First-principles data

DFT (PBEsol) gives ordered Sc$_{0.5}$Ga$_{0.25}$Al$_{0.25}$N (R3m) a harmonic mean of the directional hole effective masses of 0.656 m0, a Voigt–Reuss–Hill shear modulus of 142.9 GPa, a Young's modulus (Voigt–Reuss–Hill average) of 354.0 GPa, a second-order elastic constant C$_{11}$ of 449.9 GPa and a second-order elastic constant C$_{12}$ of 129.2 GPa.
PW91 predicts that wurtzite BeO (P63mc) has a harmonic mean of the directional hole effective masses of 1.050 m0.
r2SCAN meta-GGA predicts that wurtzite Si$_{0.5}$Ge$_{0.5}$ (P6$_{3}$mc) has a harmonic mean of the directional hole effective masses of 0.183 m0.
DFT (PBEsol) predicts that rock-salt MgS (Fm-3m) has a harmonic mean of the directional hole effective masses of 0.484 m0, a Voigt–Reuss–Hill shear modulus of 54.96 GPa, a Young's modulus (Voigt–Reuss–Hill average) of 133.6 GPa, a second-order elastic constant C$_{11}$ of 153.1 GPa and a second-order elastic constant C$_{12}$ of 40.97 GPa.
PW91 predicts that cadmium(II) telluride (CdTe) (+1.5% (001) biaxial strain, out-of-plane dimension fixed) has a harmonic mean of the directional hole effective masses of 0.134 m0. Experimentally, unstrained CdTe (zincblende, F-43m) has a hole mass of 0.66 m_e (77 K).
r2SCAN meta-GGA predicts that rock-salt SrS (Fm-3m) (+1.2% uniaxial strain along [111]) has a harmonic mean of the directional hole effective masses of 0.547 m0.
SCAN predicts that indium monophosphide (InP) (at 8 gigapascals) has a harmonic mean of the directional hole effective masses of 0.199 m0. Experimentally, InP (zincblende, F-43m) at ambient pressure has a hole mass of 0.6 m_e.
DFT (PBE) predicts that trilithium arsenide (Li$_{3}$As) (Fm$\bar{3}$m) has a harmonic mean of the directional hole effective masses of 0.344 m0.
r2SCAN meta-GGA predicts that O3-NaScO$_{2}$ has a harmonic mean of the directional hole effective masses of 1.028 m0.
GLLB-SC predicts that GeC (R-3m) (+2.4% uniaxial strain along [0001]) has a harmonic mean of the directional hole effective masses of 0.287 m0.
rSCAN gives RbK3F4 (Pm-3m) (remark: doubtful) a harmonic mean of the directional hole effective masses of 2.297 m0.
PW91 predicts that ordered PbS$_{0.5}$Se$_{0.5}$ (P3m1) has a harmonic mean of the directional hole effective masses of 0.262 m0.
RPBE gives InPS$_{4}$ (I$\bar{4}$) a harmonic mean of the directional hole effective masses of 0.834 m0.
DFT (PBEsol) gives wurtzite CdS (P63mc) (at 2 GPa) a harmonic mean of the directional hole effective masses of 0.323 m0. As measured, CdS (P63mc) at ambient pressure has a hole mass of 0.8 m_e (density-of-states).
r2SCAN meta-GGA gives ScAlP2 (P3m1) a harmonic mean of the directional hole effective masses of 2.118 m0.
r2SCAN meta-GGA gives InAlO$_{3}$ (R3m) (remark: doubtful) a harmonic mean of the directional hole effective masses of 1.487 m0.